ordered Ga<sub>0.5</sub>Al<sub>0.5</sub>N(010) surface (Cm), d<sub>slab</sub> = 6.3 Å; PBE; surface formation energy: 1.9 J m⁻²
B27-titanium monoboride(001) surface, d<sub>slab</sub> = 6.8 Å; PBEsol; surface formation energy: 3.4 J m⁻²
cerussite (lead carbonate) (Pnma), (010) surface, d<sub>slab</sub> = 5.2 Å; SCAN (remark: doubtful: it includes the strain energy of another functional's geometry); surface formation energy: 0.4 J m⁻²
stannic oxide(0001) surface (P3<sub>2</sub>21), d<sub>slab</sub> = 8.3 Å; PBEsol; surface formation energy: 0.5 J m⁻²